First-principles data

Q: What does PBE give for the (110) Cu3 Fe1 surface (space group P4/mmm, #123) (7.2 Å thick film)?
A: The mean nearest-neighbor separation is 2.498 Å, the extent of the slab's atomic coordinates along the surface normal is 5.398 Å and the shortest nearest-neighbor distance is 2.428 Å.

Q: What does PBEsol give for the (010) Ge3 S1 Te2 surface (space group Cm, #8) (8.1 Å thick film)?
A: The mean nearest-neighbor separation is 2.606 Å, the extent of the slab's atomic coordinates along the surface normal is 6.458 Å and the shortest nearest-neighbor distance is 2.428 Å.